r2SCAN with HSE06 band edges gives an oxygen interstitial in ZnRh₂O₄ (Fd3̄m, no. 227) (at the allowed chemical potentials that minimize its formation energy) (remark: further charges may be stable) a defect formation enthalpy with the Fermi energy at midgap of 2.80 eV.

r2SCAN+rVV10 with HSE06 band edges predicts that C on As's site in ZnInGeAs3 (Cm) (site 2a at 0.51 0 0.23, in the growth that favours it most) has a defect formation enthalpy with the Fermi energy at midgap of 2.31 eV.

r2SCAN with HSE06 band edges gives N on S's site in BaPd2S4 (P21/m) (site 2e at 0.03 0.25 0.79, in the growth that favours it most) a defect formation enthalpy with the Fermi energy at midgap of 3.02 eV.

r2SCAN+rVV10 with HSE06 band edges predicts that a gallium-on-selenium antisite defect in chalcopyrite AgGaSe₂ (at the allowed chemical potentials that minimize its formation energy) (remark: further charges may be stable) has a defect formation enthalpy with the Fermi energy at midgap of 2.76 eV.